Computed values

## NiAl (space group Pm-3m), step along [1-11] on the (110) surface, unreconstructed, one layer high, from the vicinal (4 3 -1) surface with terraces 8.2 Å wide, mean over the Al atoms with 10 neighbours within 2.98 Å
DFT-PBEsol results
displacement u⊥ from the bulk lattice site (normal to the vicinal plane, positive outwards): 0.09 Å
average relative bond-length change Δd/d_bulk: 0.6 %